DFT results

According to r2SCAN meta-GGA, Fe$_{4}$La$_{3}$Si$_{4}$ in #139 has a net spin moment of 0.0 Bohr magnetons per atom. At the r2SCAN meta-GGA level, Pd$_{3}$Ba$_{2}$Ge in #166 shows a V/N of 22 Å3/atom. According to r2SCAN meta-GGA, InPtY in #189 has a mass density of 10.18 g/cc, a ΔE vs. competing phases of -73 meV atom⁻¹, a cohesive energy E$_{c}$ of 5.19 eV atom⁻¹ and an electronic DOS g(E$_{F}$) of 0.82 per eV per atom. At the r2SCAN meta-GGA level, 3R-copper scandium oxide shows a bulk modulus of 150 GPa. According to r2SCAN+rVV10, Ba$_{3}$Se$_{2}$F$_{2}$ in #199 has a V/N of 27 Å3/atom. According to HSE06 hybrid DFT, LiNaS in #129 has a heat of formation of -1.3 eV atom⁻¹. At the HSE06+D3 level, scandium oxide bromide in #59 shows a net spin moment of 0.0 Bohr magnetons per atom. According to RPBE with the computational hydrogen electrode, Pd/Rh/Ir(111) (ε = −0.9%) has an ORR overpotential of 0.537 V. At the r2SCAN meta-GGA level, ZnCuNi in #10 shows a net spin moment of 0.0 Bohr magnetons per atom. At the r2SCAN meta-GGA level, Ni$_{2}$LuErI in #186 shows a mass density of 8.72 g/cc, a ΔE vs. competing phases of 71 meV atom⁻¹ and an electronic DOS g(E$_{F}$) of 0.74 per eV per atom. At the optB86b-vdW level, ZrThO$_{2}$Se$_{2}$ in #99 shows a mass density of 8.32 g/cc. According to r2SCAN meta-GGA, AgPd$_{2}$Ba in #166 has a heat of formation of -0.5 eV atom⁻¹. At the r2SCAN meta-GGA level, cubic K2SiF6 in Fm-3m shows a mass density of 2.82 g/cc, a ΔE vs. competing phases of -73 meV atom⁻¹ and a cohesive energy E$_{c}$ of 4.71 eV atom⁻¹. When it is measured, the density is 2.66 g/cm³ (cubic). According to r2SCAN meta-GGA, YZnAsO in R-3m has a net spin moment of 0.0 Bohr magnetons per atom. According to DFT (PBEsol), type-A CoSi$_{2}$ on silicon with platinum first at the interface and a substrate doping of 3 × 10²⁰ cm⁻³ has an ideal work of separation of 2.76 J/m². According to r2SCAN meta-GGA, Ni$_{2}$Lu$_{2}$O$_{7}$ in #227 has a mass density of 8.46 g/cc, a ΔE vs. competing phases of -17 meV atom⁻¹ and a cohesive energy E$_{c}$ of 5.73 eV atom⁻¹.